Calculated properties

compound, space group, method, incompressibility [GPa], expt.
Rb2BaCd2Se3S, "Cm, No. 8", PET-MAD-S 1.6 (machine-learned potential), 17, -
Cs2NiCl5, I4mm, SOGGA, 11, -
Ag3CuZn12, "P4/mmm, No. 123", GGA-PBEsol, 103, -
LiAgScAlSe4, "I-4, No. 82", GGA-PBEsol, 45, -
black phosphorus, -, vdW-DF2, 28, bulk modulus = 30 GPa (black)
Ta2Pt2SiGe, "Pm, No. 6", MACE-MPA-0 (machine-learned potential), 160, -
YCo2Ga2, "I4/mmm, No. 139", MACE-MPA-0 (machine-learned potential), 99, -
Pt3Ag7, "Pmm2, No. 25", GGA-PBEsol, 159, -
Sc4IrNi2, "R-3m, No. 166", SevenNet-l3i5 (machine-learned potential), 91, -
Y2CuSe, "Cmcm, No. 63", PET-OMAD-S (machine-learned potential), 72, -
HfSn7B4N4, "Cm, No. 8", PET-OMat-S (machine-learned potential), 37, -
Fr3CsH4O4, P1, PET-MAD-S 1.6 (machine-learned potential), 21, -